Computed values

Within r2SCAN meta-GGA, a (101̄1)-oriented ilmenite-type CdTiO₃ surface (13.0 Å film) is found to have a CBM depth below vacuum of 3.14 eV.
A sheet of Al4InGaSe6 was studied in DFT (PBEsol) (remark: doubtful), where its CBM depth below vacuum equals 3.92 eV.
A two-dimensional structure of ordered InSe₀.₅S₀.₅ (space group P3m1) (2 layers) was studied in r2SCAN+D3(BJ), where its CBM depth below vacuum equals 4.39 eV.
When Sb2Se3 (Pnma) is measured, the electron affinity is 4.15 eV. Within PBE+D3, a two-dimensional structure of Sb₂Se₃ (space group Pnma) (3 layers) is found to have a CBM depth below vacuum of 4.49 eV.
When SiO2 (amorphous) is measured, the electron affinity is 0.9 eV (300 K, approximate). Within HSE06@PBE, a (110)-oriented surface of stishovite (SiO₂) (space group P4₂/mnm) (9.0 Å film) is found to have a CBM depth below vacuum of 3.62 eV.
a (112̄0)-oriented ordered ZnS₀.₅Se₀.₅ surface (space group P3m1) (7.8 Å film) was studied in PBE+D4, where its CBM depth below vacuum equals 3.53 eV.
In experiments on MgO (Fm-3m), the electron affinity is 1 eV. The (10-10) surface of wurtzite MgO (space group P63mc) (5.7 Å film) was studied in DFT (PBE), where its CBM depth below vacuum equals 2.57 eV.
Experiment gives GaSe (phase not stated) an electron affinity of 3.35 eV. Within PBE+D3, a two-dimensional structure of beta-GaSe (3 layers) is found to have a CBM depth below vacuum of 4.01 eV.